First-principles data

Ra2AsI [#166], neutral interstitial iodine (I_{i}), 28-atom cell; r2SCAN+D3(BJ); M_tot per cell 1 Bohr magnetons
wurtz-kesterite Li2CoSnS4, neutral vacancy on the sulfur sublattice (V_{S}) (site 1 of 4), 32-atom cell; r2SCAN+rVV10; M_tot per cell 12 Bohr magnetons; maximum site-projected spin moment 2.454 Bohr magnetons
Sr2GdNbO6 [P21/c], Y substituting for Sr, 25% Y; DFT (PBEsol) (remark: doubtful); M_tot per cell 13.77 Bohr magnetons; maximum site-projected spin moment 6.806 Bohr magnetons
magnesium titanium oxide (Mg2TiO4) [#91], titanium-site manganese (Mn_{Ti}), 1 in 4; DFT (r2SCAN); M_tot per cell 3 Bohr magnetons; maximum site-projected spin moment 2.861 Bohr magnetons
β-Si3N4, silicon-site zinc (Zn_{Si}), 1 in 12; DFT (r2SCAN) (remark: doubtful: the moment doesn't fit the electron count, so bands are partly filled on this k-mesh); M_tot per cell 1.672 Bohr magnetons; maximum site-projected spin moment 0.466 Bohr magnetons
ramsdellite TiO2 [Pnma], Ca substituting for Ti, 12.5% Ca; DFT (PBEsol); M_tot per cell 2 Bohr magnetons; maximum site-projected spin moment 0.621 Bohr magnetons
barium vanadium fluoride (BaVF6) [#166], vanadium-site indium (In_{V}), 25% In; SOGGA; M_tot per cell 2 Bohr magnetons; maximum site-projected spin moment 0.659 Bohr magnetons
AgNCO [#11], silver-site mercury (Hg_{Ag}), 1 in 8; r2SCAN+D3(BJ); M_tot per cell 1 Bohr magnetons; maximum site-projected spin moment 0.279 Bohr magnetons